1. BaPbNCl [Pmm2], at 1.5 GPa: DFT-PBEsol volume 25.3 Å³ per atom
2. As₄Ga₈NSb₃ [R3m, no. 160]: DFT-r2SCAN volume 23.6 Å³ per atom
3. C₇Si₄Sn [Amm2, no. 38], on the lattice of GeSi4C7: DFT (LDA) density of states within about 0.4 eV of the Fermi level 0.193 states/eV per atom
4. Mg2CoZn3 [R-3m]: MACE-MPA-0 (machine-learned potential) volume 15.4 Å³ per atom